First-principles data

ordered Hf0.5Zr0.5O2 (Pc), (La(Hf)–La(Zr)) defect complex, polar orthorhombic phase, Hf and Zr in alternate (001) planes, charge -1, spin 1/2, about C1 symmetry, nucleus: La with 8 O at 2.22 to 3.00 Å, part of the defect, 6.36 Å from the atom with the most spin | HSE06 (remark: this charge is never the stable one; the defect's images may have set the spin's place; the isotropic part lacks core polarization) | ¹³⁹La A-tensor principal component (smallest in magnitude) -0.36 MHz | principal ¹³⁹La hyperfine coupling of second-largest magnitude -0.56 MHz | eigenvalue of the ¹³⁹La hyperfine interaction tensor with the largest absolute value -0.70 MHz